methyl-functionalized amorphous SiO2 (model of SiOCH) with 2.8 Si-CH3/nm² and 1.4 OH/nm², reaction [C2H3O2]* + Ru(EtCp)(dmpd) → dmpd* + [C2H3O2]Ru(EtCp) (Ru(EtCp)(dmpd) = (2,4-dimethylpentadienyl)(ethylcyclopentadienyl)ruthenium) at a full inhibitor layer of acetic acid (bound by AcOH + OH* → C2H3O2* + H2O; 0.7 per nm²), 1.45 nm² supercell
functional: optB88-vdW//r2SCAN+rVV10
remark: not checked against measurements; a higher saddle may lie on the way; from a constrained structure, not a true saddle; one patch of a glass that a learned potential made; the slab may have a lower form
energy of the transition state with respect to the separated reactants: 3.03 eV
surface reaction barrier starting from the adsorbed state: 3.94 eV